Calculated properties

[DFT (LDA)] orthorhombic SnOHCl (Pmm2), on the lattice of TiOHCl: D(E) averaged from about 0.2 eV below to about 0.2 eV above EF = 0.051 states/eV per atom
[DFT (LDA)] hexagonal NbSnS4 (P-6m2): D(E) averaged from about 0.2 eV below to about 0.2 eV above EF = 0.520 states/eV per atom
[WC] cubic sodium (Im-3m): D(E) averaged from about 0.2 eV below to about 0.2 eV above EF = 0.462 states/eV per atom, average vF = 10.66 10⁵ m/s
[DFT-PBEsol] hexagonal TaWSe4 (P-6m2), on the lattice of TaWS4: D(E) averaged from about 0.2 eV below to about 0.2 eV above EF = 0.471 states/eV per atom
[DFT-PBE] SnSeTe (P-3m1), on the lattice of MoSeTe: D(E) averaged from about 0.2 eV below to about 0.2 eV above EF = 0.586 states/eV per atom
[DFT-PBE] rhombohedral SnSi4CGe4 (R3m), at 9 GPa: D(E) averaged from about 0.2 eV below to about 0.2 eV above EF = 0.114 states/eV per atom
[DFT (LDA)] trigonal NaInB2C2 (P-3m1), at 1.5 GPa: D(E) averaged from about 0.2 eV below to about 0.2 eV above EF = 0.235 states/eV per atom
[DFT-r2SCAN] trigonal ZrMoCN (P3m1): D(E) averaged from about 0.2 eV below to about 0.2 eV above EF = 0.361 states/eV per atom, average vF = 3.830 10⁵ m/s
[DFT-PBEsol] YO (F-43m), +2% biaxial strain in the (110) plane, other dimensions held: D(E) averaged from about 0.2 eV below to about 0.2 eV above EF = 0.805 states/eV per atom, average vF = 3.797 10⁵ m/s, energy relative to the unstrained structure = 10.86 meV atom⁻¹, mean in-plane stress σ∥ (positive = tensile) = 4.884 GPa
[DFT-r2SCAN] rhombohedral PdAuAgBi (R-3m): D(E) averaged from about 0.2 eV below to about 0.2 eV above EF = 0.300 states/eV per atom
[rSCAN] CaF2-type nickel disilicide: D(E) averaged from about 0.2 eV below to about 0.2 eV above EF = 0.273 states/eV per atom, average vF = 6.786 10⁵ m/s
[DFT-PBEsol] Ti2WGe6 (C222), -3% biaxial strain in the (001) plane: D(E) averaged from about 0.2 eV below to about 0.2 eV above EF = 0.311 states/eV per atom, energy relative to the unstrained structure = 33.48 meV atom⁻¹, mean in-plane stress σ∥ (positive = tensile) = -12.42 GPa
[DFT-PBEsol] Ag2CuAl (Pmm2), on the lattice of Ag2CuSn: D(E) averaged from about 0.2 eV below to about 0.2 eV above EF = 0.352 states/eV per atom
[PBEsol+U] tetragonal cuprous aluminate (P4mm): D(E) averaged from about 0.2 eV below to about 0.2 eV above EF = 0.117 states/eV per atom
[r2SCAN+D3(BJ)] Al3P2As (P-3m1): D(E) averaged from about 0.2 eV below to about 0.2 eV above EF = 0.251 states/eV per atom
[LAK] orthorhombic TaNbZr2Si4 (Pmmm), at 2.5 GPa: D(E) averaged from about 0.2 eV below to about 0.2 eV above EF = 0.402 states/eV per atom